Computed values

Na2B2Se7 [C2/c] was studied in r²SCAN, where its formation energy equals -0.51 eV/atom.
Within the study of a molecule's splitting in DFT (r²SCAN, on a path from the gas that only a learned potential relaxed), the (11-23) surface of La3O3Se [R-3] (remark: on (11−23)) is found to have a H2 dissociation barrier starting from the gas-phase molecule at the r2SCAN level of 0 eV.
Within r²SCAN, MnZn15Ge16P32 [No. 82] is found to have a crystallographic density Dx of 4.14 g/cc, a ΔE vs. competing phases of 5 meV/atom and an E_coh of 3.34 eV/atom.
Mn3B [Cmcm] was studied in r²SCAN, where its shear modulus equals 117 GPa and its modulus of elasticity in tension equals 261 GPa.